DFT results

At the r2SCAN level, orthorhombic BCu2Pd3 in Cmmm, #65 shows a σ_abs/V for a small spherical nanoparticle in water at λ = 400–700 nm of 22 μm²/μm³ and a σ_abs/V for a small spherical nanoparticle in water at λ = 700–1350 nm of 5.5 μm²/μm³.
At the r2SCAN level, ZrAsSe in P4/nmm shows a σ_abs/V for a small spherical nanoparticle in water at λ = 400–700 nm of 11 μm²/μm³ and a σ_abs/V for a small spherical nanoparticle in water at λ = 700–1350 nm of 7.0 μm²/μm³.
According to r2SCAN, orthorhombic GeLaPt3 in Cmcm, #63 has a σ_abs/V for a small spherical nanoparticle in water at λ = 400–700 nm of 15 μm²/μm³ and a σ_abs/V for a small spherical nanoparticle in water at λ = 700–1350 nm of 5.3 μm²/μm³.
At the r2SCAN level, LaSc3Cu8 in P3m1 shows a σ_abs/V for a small spherical nanoparticle in water at λ = 400–700 nm of 20 μm²/μm³ and a σ_abs/V for a small spherical nanoparticle in water at λ = 700–1350 nm of 4.9 μm²/μm³.
According to r2SCAN+rVV10, tetragonal Ag2CuSe4Te in I-4, #82 has a σ_abs/V for a small spherical nanoparticle in water at λ = 400–700 nm of 22 μm²/μm³ and a σ_abs/V for a small spherical nanoparticle in water at λ = 700–1350 nm of 4.4 μm²/μm³.
According to r2SCAN, monoclinic Ag6AuZn2 in C2/m, #12 has a σ_abs/V for a small spherical nanoparticle in water at λ = 400–700 nm of 30 μm²/μm³ and a σ_abs/V for a small spherical nanoparticle in water at λ = 700–1350 nm of 1.2 μm²/μm³.
According to r2SCAN, monoclinic GeNi2Sc2 in C2/c, #15 has a σ_abs/V for a small spherical nanoparticle in water at λ = 400–700 nm of 16 μm²/μm³ and a σ_abs/V for a small spherical nanoparticle in water at λ = 700–1350 nm of 5.7 μm²/μm³.
At the r2SCAN level, orthorhombic Au5Mg2Pd in Pbam, #55 shows a σ_abs/V for a small spherical nanoparticle in water at λ = 400–700 nm of 22 μm²/μm³ and a σ_abs/V for a small spherical nanoparticle in water at λ = 700–1350 nm of 3.3 μm²/μm³.